Formula & System & Method & Remark & Result \\
\hline
Si$_2$H$_6$ on Si-terminated NiSi$_2$(111) with 9.5 Cl atoms per nm² preadsorbed & 1.15 nm² surface supercell & rev-vdW-DF2 & this method missed its lab check on clean surfaces; the surface itself rearranges & adsorption energy ΔE$_{ads}$ (exothermic negative) -0.27 eV; change in adsorption energy relative to the clean surface (positive = weaker binding) 0.09 eV \\
hydroxylated monoclinic HfO$_2$(001) (7.6 bridging OH per nm²) with adsorbed MoF$_6$ & associative (non-dissociative) adsorption at 0.95 nm⁻² & RPA+rSE@PBEsol//r²SCAN+rVV10 & not checked against measurements; at best metastable, as a reacted form is lower in r2SCAN+rVV10 & adsorbate binding energy E$_b$ (more negative = stronger binding) -1.43 eV \\
Si2Cl6 adsorbed on Si-terminated tetragonal MoSi2(112) precovered with 3.2 PF3 per nm² & 1.24 nm² cell & r²SCAN+rVV10//rev-vdW-DF2 & the same calculation in rev-vdW-DF2 missed its lab check on clean surfaces; an adsorbed state may be short-lived & adsorption energy ΔE$_{ads}$ (exothermic negative) -0.69 eV; change in adsorption energy relative to the clean surface (positive = weaker binding) -0.09 eV \\
AlCl3 adsorbed on the N(CH3)2-precovered (4.3 nm⁻²), Al/Sc-terminated Al3Sc(111) surface & 1.16 nm² cell & RPBE//rev-vdW-DF2 & the same calculation in rev-vdW-DF2 missed its lab check on clean surfaces; the layer rearranges into a higher form than its reference, and a lower one may exist & adsorption energy ΔE$_{ads}$ (exothermic negative) 0.25 eV \\
InMe3 adsorbed on fluorinated rutile GeO2(110), with 5.6 terminal F and 5.6 bridging F per nm² & associative (non-dissociative) adsorption at 0.93 nm⁻² & rev-vdW-DF2//r²SCAN+rVV10 & not checked against measurements; its spin isn't that in which it was relaxed; partly dissociated, with a bond stretched by over 18%; the gap nearly closes, so it's sensitive to the cell and method; depends on the slab's thickness; at best metastable, as a reacted form is lower in r2SCAN+rVV10 & adsorbate binding energy E$_b$ (more negative = stronger binding) -0.99 eV \\
CH$_3$OH on C$_2$H$_5$-precovered Ru(10$\bar{1}$5) (5.9 C$_2$H$_5$/nm²) & 1.35 nm² surface supercell & optB88-vdW//rev-vdW-DF2 & the same calculation in rev-vdW-DF2 missed its lab check on clean surfaces; the layer has a lower arrangement that the search missed; the search may have missed a lower arrangement of the layer & adsorption energy ΔE$_{ads}$ (exothermic negative) -0.51 eV; change in adsorption energy relative to the clean surface (positive = weaker binding) 0.53 eV \\
atomic I adsorbed on Si-terminated MnP-type RhSi(011) (axes b < a < c) precovered with 4.4 CH2CHCH2 per nm² & 1.58 nm² cell & optB88-vdW//rev-vdW-DF2 & the same calculation in rev-vdW-DF2 missed its lab check on clean surfaces & adsorption energy ΔE$_{ads}$ (exothermic negative) -1.99 eV; change in adsorption energy relative to the clean surface (positive = weaker binding) 0.56 eV \\
B$_2$H$_6$ adsorbed on bare rutile-phase SnO$_2$(110) & associative (non-dissociative) adsorption at 0.78 nm⁻² & HSE06-D3//r²SCAN+rVV10 & not checked against measurements; depends on the slab's thickness; at best metastable, as a reacted form is lower in r2SCAN+rVV10 & adsorbate binding energy E$_b$ (more negative = stronger binding) -0.83 eV \\
BH$_3$ on I/Mo(110) at an I precoverage of 6.2 atoms/nm² & 1.12 nm² surface supercell & RPBE//rev-vdW-DF2 & the same calculation in rev-vdW-DF2 missed its lab check on clean surfaces & adsorption energy ΔE$_{ads}$ (exothermic negative) -1.26 eV; change in adsorption energy relative to the clean surface (positive = weaker binding) 1.18 eV \\
atomic I adsorbed on Si-terminated TaSi2(10-12) precovered with 3.9 N(CH3)2 per nm² & 1.53 nm² cell & r²SCAN+rVV10//rev-vdW-DF2 & the same calculation in rev-vdW-DF2 missed its lab check on clean surfaces & adsorption energy ΔE$_{ads}$ (exothermic negative) -2.50 eV \\
AlCl3 adsorbed on the Al/Ni-terminated (110) surface of NiAl at an acetylacetonate precoverage of 2.4 nm⁻² & 1.64 nm² cell, acac: acetylacetonate & optB88-vdW//rev-vdW-DF2 & the same calculation in rev-vdW-DF2 missed its lab check on clean surfaces & adsorption energy ΔE$_{ads}$ (exothermic negative) -1.90 eV \\
HI adsorbed on Ir(111) precovered with 1.9 (Cp) per nm² & 1.61 nm² cell & optB88-vdW//rev-vdW-DF2 & the same calculation in rev-vdW-DF2 missed its lab check on clean surfaces; the layer rearranges into a lower form than its reference & adsorption energy ΔE$_{ads}$ (exothermic negative) -0.54 eV \\